First-principles data

compound  case  functional  remark  result
fluorinated monoclinic HfO₂(001) with 7.6 × 10¹⁴ bridging F atoms/cm²  Cl atom (in ClF2; bonded to 2 F, and to O of the surface) of reacted ClF3 (split into ClF2 (on O) and F (on Hf)), adsorbed at an areal density of 0.95/nm²  r2SCAN ΔSCF on r2SCAN+rVV10 geometries  not checked against measurements; one of several forms of this termination; the surface is metastable, as it has a lower form; other products may be lower; less sure, as electrons probably drifted into a level that the hole pulls down  EB(Cl 2p3/2) − EB(Cl 2p3/2 of Cl bonded to 3 F in gas-phase ClF₃) -2.57 eV; final-state contribution to the Cl 2p3/2 core-level shift relative to Cl bonded to 3 F in gas-phase ClF₃ -2.25 eV
hydroxylated monoclinic ZrO2(-111), with 4.5 bridging OH per nm²  Cl atom (bonded to Si, and to Zr of the surface; accepting an H bond from O) of intact adsorbed Si(nPr)Cl3, coverage 0.75 per nm²  HSE06 ΔSCF on r2SCAN+rVV10 geometries  not checked against measurements; partly dissociated, with a bond stretched by over 18%; at best metastable, as a reacted form is lower; a bond of the surface opens  Cl 2p3/2 core-level binding energy shift relative to Cl bonded to Si in Si(nPr)Cl₃ vapor -2.52 eV
(2×1)-reconstructed Si(100) surface with one Si–NH₂ and one Si–H per dimer, all Si–NH₂ on the same side of the row  Cl atom (bonded to Si; Cl-Si 2.11 Å; one of 3 alike) of intact adsorbed SiCl4, adsorbed at an areal density of 0.85/nm²  r2SCAN ΔSCF on r2SCAN+rVV10 geometries  not checked against measurements  Cl 2p3/2 binding energy shift relative to Cl bonded to Si in gas-phase SiCl₄ -3.08 eV; Cl 2p3/2 CLS in the initial-state approximation, relative to Cl bonded to Si in isolated SiCl₄ molecules -1.23 eV; Cl 2p3/2 BE shift due to final-state effects, referenced to Cl bound to Si in SiCl₄ vapor -1.85 eV